compound & theory & remark & result \\
\hline
W(CH$_{3}$)Br$_{4}$* on W(110) & rev-vdW-DF2 & some starts fell apart, so it may be short-lived & net QTAIM charge on the adsorbate -1.40 e; adsorption-induced work function shift Δφ for a surface area of 1.14 nm² per adsorbate 0.26 eV; highest harmonic vibrational frequency of the adsorbate 2909 cm⁻¹ \\
isolated Ni atom on the clean (101) surface of anatase-phase TiO$_{2}$ & rev-vdW-DF2 & the same calculation in r2SCAN+rVV10 missed its lab check on barriers; the adatom is metastable, as it's lower once it enters or rearranges the surface; it may sink or react before it hops; it lies within the top layers, so is no ordinary adatom; assumes that the spin changes freely along the path & E$_{a}$ for hopping along the fast-diffusion direction 1.003 eV; adatom migration barrier for hopping in the second most favourable direction 1.370 eV \\